Compound	System	Method	Remark	Work of cleaving inside the CuAl2, leaving its interfacial layer attached [J/m²]
coincidence interface of Al-terminated θ-CuAl2(001) with O-terminated α-quartz SiO2(0001)	matched at 3:5 surface cells, rotated by 15°, SiO2 strained by 3.5% and -0.4%	r2SCAN+rVV10	not checked against measurements; an idealized interface; the partner is strained, as a thick film wouldn't be; a lower structure may exist; the partner has distorted; the bare oxygen-rich face may have a lower form	2.76